Simulation summary

formula	symmetry	functional	result
RbUSeS	R3m, #160	r2SCAN+rVV10	U 6d PDOS at EF (states/eV/U atom) 0.091; U 5f PDOS at EF (states/eV/U atom) 0.25; Se 4p PDOS at EF (states/eV/Se atom) 0.025; S 3p PDOS at EF (states/eV/S atom) 0.023
Ag₆CoF₁₂	P1̄, #2	r2SCAN+U	Ag 4d PDOS at EF (states/eV/Ag atom) 0.77; Co 3d PDOS at EF (states/eV/Co atom) 0.027; F 2p PDOS at EF (states/eV/F atom) 0.17
PtCuSb	Cmce, #64	r²SCAN	Pt 5d PDOS at EF (states/eV/Pt atom) 0.25; Cu 3d PDOS at EF (states/eV/Cu atom) 0.13; Sb 5s PDOS at EF (states/eV/Sb atom) 0.046; Sb 5p PDOS at EF (states/eV/Sb atom) 0.41
Ba₂Ir₃O₁₀	C2/m, #12	r²SCAN	Ba 5d PDOS at EF (states/eV/Ba atom) 0.027; Ir 5d PDOS at EF (states/eV/Ir atom) 0.41; O 2p PDOS at EF (states/eV/O atom) 0.12